First-principles data

| compound | symmetry | case | experiment | functional | remark | result |
|---|---|---|---|---|---|---|
| Ta$_2$NbCN$_2$ | P1, triclinic | neutral Nb vacancy (VNb), cell size N$_{atoms}$ = 36 | - | PBE | - | DOS near E$_F$ (about ±0.4 eV) 0.325 states/eV per atom |
| BaSr$_3$ | Fm$\bar{3}$m, cubic | - | - | PET-OMAD-S (machine-learned potential) | - | bulk modulus K 10 GPa |
| Mg$_3$ZnO$_4$ | C2/m, monoclinic | (010) surface plane, 6.0 Å thick layer | - | RPBE | - | CBM depth below vacuum 3.03 eV |
| Pd$_6$GeSi$_2$ | P31m, trigonal | neutral Pd vacancy (VPd) (4-fold site), cell size N$_{atoms}$ = 27 | - | PBEsol | - | DOS near E$_F$ (about ±0.4 eV) 0.234 states/eV per atom |
| Nb$_6$BiSb | Pm$\bar{3}$, cubic | neutral Nb-on-Sb antisite defect (NbSb), 32-atom supercell, referenced to the pure elements | - | PET-OMAD-S (machine-learned potential) | - | ΔE$_f$ 1.36 eV |
| Pb$_3$S$_2$Se | P$\bar{3}$m1, trigonal | neutral S vacancy (VS) (site 2 of 2), 36-atom supercell, referenced to the pure elements | - | PBEsol | - | ΔE$_f$ 2.06 eV |
| GaAlN2 | P3m1 | (11-20) surface, 4.8 Å film | - | SevenNet-l3i5 (machine-learned potential) | - | γ$_{surf}$ 1.95 J/m2 |
| L12 Ni3Fe | Pm-3m | (111) surface, 6.1 Å film | - | vdW-DF-cx | - | vacuum work function 4.84 eV |
| MgO | Fm-3m | (110) surface, 11.9 Å film | MgO (Fm-3m): surface energy = 1.2 J/m² (experimental) | PBE | - | γ$_{surf}$ 2.14 J/m2 |
| NiAgCu$_2$Al$_2$ | P4mm, tetragonal | - | - | AM05 | doubtful: it includes the strain energy of another functional's geometry | formation energy per atom -0.22 eV atom⁻¹ |
| GeSn$_2$S$_3$Se$_3$ | Cm, monoclinic | 2D form, 1-layer-thick film | - | PBE0@PBE | - | theoretical minimum direct energy gap 1.999 eV |
| SnGeSe$_2$ | Pmn2$_1$, orthorhombic | - | - | rVV10 | - | G$_H$ 14.99 GPa; Hill Young's modulus E$_H$ 38.26 GPa; Hill-averaged Poisson ratio 0.276 |
| Fe$_7$Co$_4$Ni$_3$ | P4/mmm, tetragonal | substitutional Zn impurity at the Fe site (ZnFe) (site 3 of 4), dopant: Zn, 14.3% | - | PBEsol | - | lattice constant a 2.842 Å; cell parameter along the c axis 19.21 Å; mean dopant–neighbour distance over the 14 closest atoms 2.629 Å; atomic volume change ΔΩ/Ω$_0$ 0.790 % |
| TaW$_2$MoN$_4$ | P3m1, trigonal | neutral Mo-on-W antisite defect (MoW) (site 1 of 2), 32-atom supercell, referenced to the pure elements | - | PBE | - | ΔE$_f$ -0.26 eV |
| HgCdSTe | P$\bar{4}$m2, tetragonal | substitutional As impurity at the S site (AsS), 1 out of 8 | - | r2SCAN | - | theoretical HOMO-LUMO gap 0.000 eV |
| calcium subnitride | R$\bar{3}$m, rhombohedral | (11$\bar{2}$0) surface plane, 5.3 Å thick layer | - | WC | - | DOS near E$_F$ (about ±0.2 eV) 0.613 states/eV per atom |
| Cu$_2$AgTaS$_2$Te$_2$ | P2, monoclinic | - | - | LDA | - | reciprocal of the direction-averaged inverse hole effective mass 0.451 m_0; alloy formation enthalpy from the Cmm2 parent compounds Cu$_3$TaS$_2$Te$_2$ and Ag$_3$TaS$_2$Te$_2$ -11.21 meV per atom |
| ZrNbN$_2$ | Pmma, orthorhombic | neutral C interstitial defect ($\mathrm{C_{i}}$), 32-atom supercell, referenced to the pure elements | - | PBE | doubtful: it includes the strain energy of another functional's geometry | ΔE$_f$ 5.26 eV |
| Ga3PAsSb | Imm2 | (100) surface, 6.0 Å film | - | LDA | - | vacuum work function 4.92 eV |
| Be$_2$BrCl$_3$ | Cm, monoclinic | - | - | PBE+D3(BJ) | doubtful | reciprocal of the direction-averaged inverse hole effective mass 3.836 m_0 |
| Zn$_8$Se$_2$Te$_3$S$_3$ | Pm, monoclinic | - | - | Stillinger-Weber (force field) | - | G$_H$ 34.05 GPa; Hill Young's modulus E$_H$ 90.01 GPa; highest Γ-point phonon frequency of the simulation cell 427.6 cm-1; alloy formation enthalpy from the R3m parent compounds Zn$_4$SeTe$_3$ and Zn$_4$SeS$_3$ 25.01 meV per atom; Hill-averaged Poisson ratio 0.322; v$_L$ (polycrystal) 5.072 km/s |
| Bi2Sb2SeTe5 | Cm | neutral Sb vacancy (next to 3 Se and 3 Te), 30-atom cell, from the pure elements | - | LDA | doubtful: it includes the strain energy of another functional's geometry | ΔE$_f$ 2.09 eV |
| NiO | Fm-3m | (110) surface, 8.6 Å film | - | LDA | doubtful | DOS near E$_F$ (about ±0.2 eV) 0.775 states/eV per atom |
| Mg4I3Br5 | - | S substituting for I (site 2 of 3) in a sheet, 16.7% S | - | HSE06@PBE | - | theoretical largest eigenvalue gap in the neighborhood of the Fermi level 3.617 eV; theoretical HOMO-LUMO gap 1.466 eV; total spin magnetic moment of the cell 1 μ_B; maximum local spin moment 0.349 μ_B |